Computed values

A pair of substitutional chlorine (replacing rhodium) and interstitial oxygen atoms in Rh (Fm-3m) (108-site supercell, 3.10 Å apart, sharing no host neighbours, O beside 4 Rh) was studied in RPBE on rescaled r²SCAN geometries (remark: not checked against measurements; the interaction reaches far, so further shells and periodic images may matter), where its binding energy (positive if they attract) equals 0.298 eV.
The Mn_Ru + C_i defect complex in hexagonal Ru (No. 194) (96-site supercell, pair separation 1.97 Å, 4 common host neighbors, C coordinated by 5 Ru) was studied in RPBE on rescaled r²SCAN geometries (remark: not checked against measurements; the functionals find different magnetic states), where its binding energy (positive if they attract) equals 0.312 eV.
lone tantalum atom on a free-standing one-layer 1H-MoSe2 membrane with a small pore of two neighbouring missing Se columns was studied in rev-vdW-DF2 on r²SCAN+rVV10 geometries (remark: the same calculation in r2SCAN+rVV10 missed its lab check; at its deepest site the atom has taken the place of one Mo, which it pushed off), where its binding energy (at its deepest site, against the free atom, positive if bound) equals 7.59 eV and its energy relative to an adatom on the pristine sheet (at its deepest site) equals -5.25 eV.
The Ni_Cu + B_i defect complex in cubic Cu (No. 225) (separated by 4.03 Å, 1 host atom adjacent to both, 6 Cu around B, 108-site supercell) was studied in DFT-r2SCAN (remark: not checked against measurements; the lone B has another site of nearly the same energy; may not be converged with the k-mesh), where its binding energy (positive if they attract) equals -0.001 eV.
Within PBEsol on rescaled r²SCAN geometries, the As–C complex, with As substituting for Si and C sitting off-center in the Ni vacancy, in orthorhombic NiSi (No. 62) (MnP-type, supercell with 96 lattice sites, 4.22 Å apart after relaxation, sites 3.48 Å apart in the perfect lattice, no host neighbours in common, C next to 4 Si and 1 Ni atoms) (remark: not checked against measurements; may include binding to the vacancy beside C; the interaction reaches far, so further shells and periodic images may matter) is found to have a binding energy (positive if they attract) of -0.064 eV.
Within DFT-r2SCAN, the W-O pair (W on Mo's site and interstitial O) in Mo (Im-3m) (108-site supercell, 2.05 Å apart, sharing 2 host neighbours, O beside 3 Mo) (remark: not checked against measurements) is found to have a binding energy (positive if they attract) of -0.139 eV.
Mn on free-standing pristine 1L h-BN under +2% biaxial strain (tensile) was studied in rev-vdW-DF2 on r²SCAN+rVV10 geometries (remark: the same calculation in r2SCAN+rVV10 missed its lab check), where its binding energy (at its deepest site, against the free atom, positive if bound) equals 0.16 eV and its energy relative to the free atom (at the transition state for passing through) equals 5.39 eV.
Within RPBE on rescaled r²SCAN geometries, the Mo_Al + N_i defect complex in cubic Al (No. 225) (108-site supercell, pair separation 3.50 Å, 2 common host neighbors, N coordinated by 4 Al) (remark: not checked against measurements; the interaction reaches far, so further shells and periodic images may matter; may not be converged with the k-mesh) is found to have a binding energy (positive if they attract) of -0.115 eV.
single Pb atom on freestanding pristine monolayer 1H-MoSe2 was studied in r²SCAN+rVV10 (remark: this method missed its lab check), where its binding energy (at its deepest site, against the free atom, positive if bound) equals 1.05 eV, its energy relative to the free atom (at the transition state for passing through) equals 4.47 eV, its energy relative to bulk Pb (at its deepest site) equals 2.05 eV and its energy relative to bulk Pb (at the transition state for passing through) equals 7.57 eV.
Within DFT-r2SCAN, the Cu_Ru + N_i defect complex in cubic RuAl (No. 221) (CsCl prototype, 108-site supercell, pair distance 4.69 Å, 1 common host neighbour, N coordinated by 2 Al and 4 Ru) (remark: not checked against measurements) is found to have a binding energy (positive if they attract) of -0.070 eV.
Within DFT-r2SCAN, the Cu-C pair (Cu on Co's site and interstitial C) in Co (Fm-3m) (108-site supercell, 3.95 Å apart, sharing 1 host neighbour, C beside 6 Co) (remark: not checked against measurements; r2SCAN overstates cobalt's moment) is found to have a binding energy (positive if they attract) of 0.036 eV.
Within rev-vdW-DF2, one Cs atom on free-standing monolayer 1H-NbS2 with two S vacancies, one in each face and as close as they can be (remark: the same calculation in r2SCAN+rVV10 missed its lab check; a lower state that displaces an atom of the sheet isn't counted) is found to have a binding energy (at its deepest site, against the free atom, positive if bound) of 3.57 eV, an energy relative to bulk Cs (at its deepest site) of -2.85 eV and an energy relative to an adatom on the pristine sheet (at its deepest site) of 0.21 eV.
one silicon atom on free-standing monolayer hexagonal BN with a four-atom pore made by removing one N and its three neighbours was studied in HSE06-D3(BJ) on r²SCAN+rVV10 geometries (remark: barely checked against measurements), where its binding energy (at its deepest site, against the free atom, positive if bound) equals 9.41 eV and its energy relative to an adatom on the pristine sheet (at its deepest site) equals -8.63 eV.
Within rev-vdW-DF2 on r²SCAN+rVV10 geometries, one Ca atom on substrate-free monolayer 1H-WSe2 with a W-centred vacancy complex that includes all six Se neighbours, three from each face (remark: the same calculation in r2SCAN+rVV10 missed its lab check; the empty opening is metastable) is found to have a binding energy (at its deepest site, against the free atom, positive if bound) of 5.08 eV, an energy relative to the free atom (at the transition state for passing through) of -5.07 eV, an energy relative to an adatom on the pristine sheet (at its deepest site) of -4.43 eV and an energy relative to an adatom on the pristine sheet (at the transition state for passing through) of -4.42 eV.